Task: estimate the HSE06-D3(BJ)//r2SCAN+rVV10 result for the reaction O-H* + HfCp(OMe)3 → O-Hf(OMe)3* + CpH (HfCp(OMe)3 = (cyclopentadienyl)trimethoxohafnium) on a-HfO₂ with an OH site density of 6.7 sites/nm² (in-plane cell area 1.19 nm²) (remark: not checked against measurements; one patch of a glass that a learned potential made).
Answer: ΔEr for forming the adsorbed products from the non-interacting reactants -2.07 eV, energy of the separated products relative to the separated reactants -1.63 eV, E(separated products) − E(separated reactants), with the surface annealed -1.81 eV and reaction energy for desorption of the gaseous product 0.44 eV

Q: What does ωB97X-D3(BJ) give for gaseous AlCl(OSiH3) (name: chloro(siloxo)aluminium)?
A: The d(Al–Cl) is 2.108 Å, the d(Al–O) is 1.676 Å and the Cl–Al–O valence angle is 119 deg.